1. (111)-oriented silicon with its outermost atoms capped 1:1 by CH3, surface Si atom (bonded to Si, and to 3 O of the adsorbate; 2.8 Å below the adsorbate-free surface's top heavy atom) beside reacted RuO4 (split into HORu (with H from the slab, on C) and 3 × O (on Si)), coverage 0.87 per nm²: HSE06 ΔSCF on r²SCAN+rVV10 geometries (remark: its lab check passed, but had no case like this; other products may be lower) EB(Si 2p3/2) (adsorbate-free surface E_vac = 0, calibrated to one experimental line) 105.21 eV, XPS chemical shift of Si 2p3/2 from the substrate component 2.07 eV